Computed values

TiMo11 (Cmmm)
functional: vdW-DF3-opt1
density of states N(E) averaged over approximately EF ± 0.4 eV: 0.593 states/eV per atom

(001)-oriented GaFrS2 surface (C2/c, no. 15), d_slab = 8.2 Å
functional: hybrid DFT (HSE06)
conduction band minimum below the vacuum level: 2.3 eV

Al5Ag6 (Cm, no. 8), neutral Al vacancy (next to 8 Ag and 4 Al), 33-atom simulation cell, Al-rich chemical potentials
functional: r2SCAN+D4
remark: doubtful: it includes the strain energy of another functional's geometry
energy of formation: 0.7 eV

(100)-oriented FeLaSi2 surface (Cmcm, no. 63), d_slab = 4.1 Å
functional: optB88-vdW
density of states N(E) averaged over approximately EF ± 0.2 eV: 0.766 states/eV per atom

(110)-oriented AlIrMn2 surface (F-43m, no. 216), d_slab = 8.3 Å
functional: hybrid DFT (HSE06)
electron work function: 4.5 eV

CaRuPb2O6 (P21/c), neutral Pb vacancy, 40-atom cell, from the pure elements
functional: hybrid DFT (HSE06)
remark: doubtful: it includes the strain energy of another functional's geometry
energy of formation: 3.0 eV

(001)-oriented SnEuF7 surface (P21, no. 4), d_slab = 8.1 Å
functional: DFT (PBEsol)
surface formation energy: 0.5 J/m²

(11-20)-oriented TlLaSeTe surface (R3m, no. 160), d_slab = 6.7 Å
functional: hybrid DFT (HSE06)
computed direct gap Eg,dir: 1.895 eV

(100)-oriented Cu8Pd surface (I4/mmm, no. 139), d_slab = 15.3 Å
functional: hybrid DFT (HSE06)
remark: doubtful
density of states N(E) averaged over approximately EF ± 0.2 eV: 0.273 states/eV per atom

Co2TiSc, slab cut parallel to the (110) plane, about 8 Å thick, with yttrium in place of the outermost scandium
functional: DFT (PBEsol)
mean nearest-neighbor separation: 2.466 Å
z_max − z_min of the atomic positions: 7.279 Å
substituent–host NN distance in the slab: 2.832 Å

(110)-oriented Au2SrGe2 surface (P4/nmm, no. 129), d_slab = 8.9 Å
functional: HSE12s
computed electronic band gap: 0.0 eV

SnAl6In2Sb7 (Imm2, no. 44), dopants on mutually distant sites
functional: DFT (r2SCAN)
lattice constant a: 8.841 Å
unit-cell parameter b: 8.734 Å
c: 25.58 Å
minimum distance between the two tin atoms: 7.546 Å

Al2Ga2As3Sb (P3m1, no. 156), Si on the Al site (site 2 of 2), 1 out of 8
functional: r2SCAN+rVV10
energy of substitution: 1.9 eV

(10-11)-oriented NiIr4 surface (R-3m, no. 166), d_slab = 4.6 Å
functional: vdW-DF
remark: doubtful: it includes the strain energy of another functional's geometry
surface formation energy: 2.7 J/m²

CuFeI4 (C2), Ru substituting for Fe, 1 in 6
functional: DFT (PBEsol)
remark: doubtful: a missing or small moment may come from starting with too little spin, or none
net spin magnetisation per cell: 4 μB

PtNi2F8 (C2/m, no. 12)
functional: HISS
remark: not the ground state
largest single-site spin moment (m_max): 1.818 μB